Computed values

* Si: silicon with 1 C, 2 N and 1 H added, and 1 Si removed, in charge state +1, structure 63320a: PBEsol E_rel (start = 0) -2.71 eV